Simulation summary

When hole carriers in tetraindium triselenide [No. 58] is calculated with HSE06 + SOC, the 300 K Seebeck coefficient when doped to 1e+21 carriers per cubic centimeter is 8 μV/K.
When a Tm-for-Ag substitution in beta-silver metavanadate [No. 8] (at (0.3, 0, 0.91), Wyckoff 2a) is calculated with r2SCAN with HSE06 band edges (remark: further charges may be stable; 4f levels left out), the (+2/+1) double donor level below the conduction band is 0.79 eV and the donor ionization energy (+1/0) is 0.64 eV.
We ran r²SCAN on the Mössbauer signal from 197Au nuclei in Sr₂CaAu [No. 63] and found that its quadrupole splitting ΔE_Q of Au is 1.42 mm/s, its electric field gradient (EFG) V_zz at gold nuclei is 11.6 ×10²¹ V/m² and its η of the EFG at Au is 0.99.
When the Mössbauer signal from 193Ir nuclei in TiCrIrAl [No. 216] is calculated with r²SCAN, the quadrupole splitting ΔE_Q of Ir is -0.08 mm/s and the η of the EFG at Ir is 0.00.
When Ba₄Ag [No. 43] is calculated with r²SCAN, the electric field gradient (EFG) V_zz at silver nuclei is 1.28 ×10²¹ V/m² and the η of the EFG at Ag is 0.82.
We ran r2SCAN+rVV10 on Fm-3m YB₁₂(111)/P6₄22 TaSi₂(0001) (remark: the work of separation and contact potential missed their lab checks) and found that its work of separation (WoS) is 4.19 J m-2 and its ΔΦ (film relative to the substrate) is 1.12 eV.
When a Nb-for-Zr substitution in Zr₃O₃N₂ [No. 8] (at (0.67, 0, 0.19), Wyckoff 2a) is calculated with r2SCAN with HSE06 band edges, the zero-phonon energy for hole capture at a centre of charge 0 is 3.09 eV, the Franck-Condon shift d_FC for capture of a hole by a center of charge 0 is 0.67 eV, the mean energy of the phonons coupled to hole capture by a centre of charge 0 is 80 meV, the lower bound on the HR factor for hole capture at charge 0 is 8.3, the classical barrier ΔE_b for non-radiative hole capture in the 0 charge state is 2.20 eV and the luminescence peak if a centre of charge 0 captures a hole radiatively is 2.42 eV.
We ran r²SCAN on the Mössbauer signal from 193Ir nuclei in CrMnIr₂ [No. 123] and found that its quadrupole splitting ΔE_Q of Ir is 1.32 mm/s, its electric field gradient (EFG) V_zz at iridium nuclei is 8.47 ×10²¹ V/m² and its η of the EFG at Ir is 0.24.
We ran r2SCAN+rVV10 on a bilayer with PtTeS on top of PtTe₂ (remark: unreliable, as it has next to no gap) and found that its interlayer dipole step is 0.865 eV.
We ran r²SCAN on BaIrCuAl₅ [No. 44] and found that its electric field gradient (EFG) V_zz at iridium nuclei is -4.02 ×10²¹ V/m² and its η of the EFG at Ir is 0.47.
We ran r2SCAN + SOC on n-type conduction in bismuth telluride [No. 12] (remark: The undoped crystal's own electrons and holes change the coefficient by 10 μV/K or more up to 10¹⁹ per cm³ at 300 K, up to 10¹⁹ at 600 K and up to 10²⁰ at 900 K, and the second set's often at heavier doping and lower temperature too. Those values hang on the gap, and on giving electrons and holes the same relaxation time. r2SCAN usually makes a gap too narrow. HSE06 gives these bands a gap of 0.13 eV) and found that its 300 K Seebeck coefficient when doped to 1e+21 carriers per cubic centimeter is -19 μV/K.
We ran r2SCAN shifted to the HSE06 gap on Na₃Ca₂RhO₆ [No. 12] and found that its α at 589 nm (direct transitions only) is 0.11 per μm.
We ran HSE06 + SOC on hafnium trisulfide [No. 11] and found that its undoped Seebeck coefficient at 900 K in the density-of-states scattering model is -906 μV/K.
When Ag2CdSnSe2S2 [C2] is calculated with GW (G0W0 from r2SCAN), the calculated smallest valence-to-conduction band separation at the same k-point is 1.17 eV, the calculated band gap in the presence of spin-orbit coupling is 1.15 eV and the calculated direct band gap with SOC is 1.15 eV.
We ran HSE on Rb2CaNpO6 [Fm-3m] and found that its calculated band gap is 0.43 eV.
We ran HSE on LiCr₂O₄ [No. 227] and found that its calculated band gap is 0.90 eV.